Calculated properties

PBEsol predicts that Nb5Cr (Cmmm) has a cell volume per atom of 16.5 Å³ per atom.

HSE06 predicts that Ta3V (Cmcm, no. 63) (remark: doubtful: it includes the strain energy of another functional's geometry) has an enthalpy of formation of 0.05 eV per atom.

r2SCAN predicts that AgAuCaIn (F-43m, no. 216) has a crystallographic density D_x of 8.973 g/cm3, a mean distance to the closest neighbouring atom of 3.023 angstrom, an average distance from Ag to its 8 nearest neighbors of 3.023 angstrom and an average distance from Au to its 8 nearest neighbors of 3.023 angstrom.

optPBE-vdW predicts that Ag2TlPBr6 (R-3) has an enthalpy of formation of -0.62 eV per atom.

r²SCAN+SOC predicts that CaLaSe2 (R-3m, no. 166) has a cell volume per atom of 27.2 Å³ per atom.

rVV10 gives AlGaSnI6 (R3) an enthalpy of formation of -0.88 eV per atom.

In experiments on HgTe (F-43m), the thermal conductivity is 2 W/(m K) (298 K, undoped). r2SCAN predicts that HgTe (F-43m) (remark: doubtful: two programs disagree under PBEsol) has a Tr(κ_L)/3 at room temperature of 1.270 W/m-K and a κ_l,avg (300 K, no isotope scattering) of 1.272 W/m-K.

PBEsol+D3(BJ) gives AgBiF6Li2 (R3, no. 146) a theoretical lowest direct bandgap of 3.380 eV.